Calculated properties

[HSE06 on r2SCAN geometries] underdense amorphous InGaZnO4 of density 4.75 g/cm³, Ga atom (bonded to 4 O; 3.10 Å from the defect) at interstitial H (charge +1; as a hydroxyl; nearest metals Ga at 2.3 Å, Ga at 2.6 Å, In at 2.7 Å, Ga at 2.9 Å and Ga at 3.1 Å) (remark: such values missed their lab check; a learned potential made the glass; includes a lasting rearrangement of the glass): ⁷¹Ga quadrupole coupling constant (C_Q) = 20.2 MHz
[LAK on r2SCAN geometries] amorphous In-Ga oxide (In:Ga = 1:5), Ga atom (bonded to 5 O; 2.50 Å from the defect) at interstitial H (charge -1; as a hydroxyl; nearest metals Ga at 2.5 Å, Ga at 2.5 Å, Ga at 2.7 Å, Ga at 3.0 Å and Ga at 3.1 Å) (remark: such values missed their lab check; a learned potential made the glass; metals trap two of the electrons, and in HSE06 such forms are almost never as stable as charge +1; includes a lasting rearrangement of the glass): ⁷¹Ga quadrupole coupling constant (C_Q) = 19.2 MHz
[HSE06 on r2SCAN geometries] amorphous In-Ga-Zn oxide (In:Ga:Zn = 1:3:2), Ga atom (with a share of the trapped electrons; neighbours O at 1.87, 1.88 and 1.97 Å; nearest metal Ga at 2.47 Å; 1.71 Å from the defect) at an O vacancy (charge 0; the missing O was bonded to 3 Ga; nearest metals Ga at 1.4 Å, Ga at 1.7 Å, Ga at 2.1 Å, Ga at 3.5 Å and Ga at 3.5 Å) (remark: such values missed their lab check; a learned potential made the glass; the sign means little, as η is near 1): ⁷¹Ga quadrupole coupling constant (C_Q) = -26.3 MHz, quadrupole asymmetry parameter η = 0.95
[DFT (r2SCAN)] amorphous Ga2O3, Ga atom (bonded to 5 O; to 4 O without the defect; 3.82 Å from the defect) at interstitial H (charge -1; as H on metal; nearest metals Ga at 1.6 Å, Ga at 2.1 Å, Ga at 2.8 Å, Ga at 2.8 Å and Ga at 3.5 Å) (remark: such values missed their lab check; a learned potential made the glass; usually not the lowest form at this charge): ⁷¹Ga quadrupole coupling constant (C_Q) = 15.7 MHz, quadrupole asymmetry parameter η = 0.32